Computed values

orthorhombic Cu5 In2 (Cccm)
functional: r²SCAN+rVV10
density of states within about 0.4 eV of the Fermi energy: 0.301 states/eV per atom

orthorhombic Fe1 P1 Ta1 (Pnma)
functional: r2SCAN
density of states within about 0.4 eV of the Fermi energy: 0.363 states/eV per atom

hexagonal ordered Sc<sub>1.5</sub>In<sub>0.5</sub>N (P6<sub>3</sub>/mmc)
functional: TM
density of states within about 0.4 eV of the Fermi energy: 0.332 states/eV per atom

orthorhombic Ag1 S4 Sn1 Ti1 (Imma)
functional: r2SCAN
density of states within about 0.4 eV of the Fermi energy: 0.306 states/eV per atom

hexagonal Al1 Ru3 Sn1 Y1 (P6<sub>3</sub>/mmc), (0001) plane strained biaxially by +3.6%, remaining dimensions unchanged
functional: r2SCAN
density of states within about 0.4 eV of the Fermi energy: 1.095 states/eV per atom
E(ε) − E(0): 45.40 meV atom⁻¹
average in-plane normal stress (+ tensile, − compressive): 10.18 GPa

orthorhombic Cs1 Te5 U1 Zr1 (Pmma), applied [001]–[010] shear of +1.5%
functional: r2SCAN
density of states within about 0.4 eV of the Fermi energy: 0.527 states/eV per atom
spin polarization P close to the Fermi level: 49.60 %
maximum site-projected spin moment: 2.281 Bohr magnetons
E(ε) − E(0): 0.166 meV atom⁻¹
shearing stress: 0.100 GPa

Co6NiTa2V2 (P3m1), -4.5% biaxial strain in the (0001) plane, other dimensions held
functional: rMS-RPBEl
density of states within about 0.4 eV of the Fermi energy: 0.734 states/eV per atom

monoclinic ordered LaCoSi<sub>0.5</sub>Ge<sub>0.5</sub>P (P2<sub>1</sub>/m), treated as non-magnetic
functional: r2SCAN
density of states within about 0.4 eV of the Fermi energy: 0.565 states/eV per atom
energy relative to the ferromagnetically initialized state: 49.94 meV per Co atom

orthorhombic Cu3 W1 (Pmmn), fixed WNi<sub>3</sub> cell
functional: HSE03
density of states within about 0.4 eV of the Fermi energy: 0.537 states/eV per atom

NbV7B8 (C2)
functional: optB86b-vdW
density of states within about 0.4 eV of the Fermi energy: 0.366 states/eV per atom

NbRhPtPd (P4mm), on the lattice of CrRhPtPd
functional: r²SCAN+rVV10
density of states within about 0.4 eV of the Fermi energy: 0.758 states/eV per atom

rhombohedral O8 Pt3 (R-3), (0001) plane strained biaxially by +2%, remaining dimensions unchanged
functional: LDA
density of states within about 0.4 eV of the Fermi energy: 0.644 states/eV per atom
E(ε) − E(0): 9.673 meV atom⁻¹
average in-plane normal stress (+ tensile, − compressive): 6.566 GPa